N on O's site with added F near the interface of amorphous HfO2 on amorphous In2O3, 2.3 Å into the amorphous In2O3 from interface 1; HISS (remark: one site in one model; the glass itself may hold the carrier; includes a wider rearrangement of the stack; the same calculation in HSE06 missed its lab check); transition level above valence band of amorphous In2O3 (+4/+3): 2.06 eV